Simulation summary

YMg2Ni (Cmcm) was studied in DFT (r2SCAN), where its mean absorption of a small sphere in water from 700 to 1350 nm equals 3.8 μm² per μm³ and its mean absorption of a small sphere in water from 400 to 700 nm equals 16.7 μm² per μm³. Within DFT (r2SCAN), Pd5AgP (P4/mmm) is found to have a mean absorption of a small sphere in water from 700 to 1350 nm of 5.0 μm² per μm³ and a mean absorption of a small sphere in water from 400 to 700 nm of 17.6 μm² per μm³.